Task: estimate the r2SCAN+rVV10 result for thorium rhenium nitride (ThRe2N6) in #12 (no spin).
Answer: calculated VBM–CBM gap 0.73 eV

Q: What does HSE06 with spin-orbit coupling give for cesium thallium tin oxide (CsTlSn2O3) in #198?
A: The calculated VBM–CBM gap is 2.47 eV.

Task: estimate the HSE06 result for As2 O5 Ti1 in #14.
Answer: calculated VBM–CBM gap 4.63 eV

Q: What does HSEsol give for C3 N1 Ta4 in #221?
A: The calculated VBM–CBM gap is 0.00 eV.

Task: estimate the an optimally tuned hybrid with spin-orbit coupling result for Al4 As1 Sb3 in #215.
Answer: calculated VBM–CBM gap 1.38 eV

Q: What does G0W0 with spin-orbit coupling give for sodium calcium niobium oxide (Na3Ca2NbO6) in #70?
A: The calculated VBM–CBM gap is 6.15 eV.

Q: What does r²SCAN give for sodium copper tantalum oxide (NaCu6Ta8O24) in #200?
A: The calculated VBM–CBM gap is 0.00 eV.

Task: estimate the r²SCAN result for C2 S2 Tl1 Zr3 in #166.
Answer: calculated VBM–CBM gap 0.00 eV

Q: What does HSE06 give for Cs11 O13 Sb3 in #1?
A: The calculated VBM–CBM gap is 2.15 eV.

Task: estimate the HSE06 result for Cd2 Mg1 S1 Se2 in #36.
Answer: calculated VBM–CBM gap 2.46 eV

Task: estimate the r²SCAN result for Li2SrBr4 in P-1.
Answer: calculated VBM–CBM gap 5.26 eV

Task: estimate the HSE06 result for lithium magnesium gallium telluride (Li2Mg5Ga4Te12) in #7.
Answer: calculated VBM–CBM gap 2.42 eV